[r2SCAN with HSE06 band edges] trigonal lithium metaniobate, W interstitial (W_i), Δμ_i = 0 for all elements, relative to the elemental phases (remark: a lower state may be missing; an unsure finite-size correction; the guest may have taken a host atom's site; not checked against measurements): formation energy with Fermi level in mid gap = -3.93 eV, most stable charge with Fermi level in mid gap = 6 e
[rev-vdW-DF2 with HSE06 band edges] ferroelectric lithium metatantalate, P-on-O substitution (PO), Δμ_i = 0 for all elements, relative to the elemental phases (remark: not checked against measurements): formation energy with Fermi level in mid gap = 3.33 eV, most stable charge with Fermi level in mid gap = 5 e
[r2SCAN with HSE06 band edges] ScAl7N8 (space group Cm), B on Al's site, an ordered alloy, on the 4b site with 4 N neighbours at a mean 1.89 Å, with the pure elements as reservoirs (remark: not checked against measurements): formation energy with Fermi level in mid gap = 2.63 eV, most stable charge with Fermi level in mid gap = 0.00 e
[r2SCAN with HSE06 band edges] zinc-blende aluminium arsenide (space group No. 216), Se-on-As substitution (SeAs), Δμ_i = 0 for all elements, relative to the elemental phases (remark: not checked against measurements): formation energy with Fermi level in mid gap = -0.37 eV, most stable charge with Fermi level in mid gap = 1 e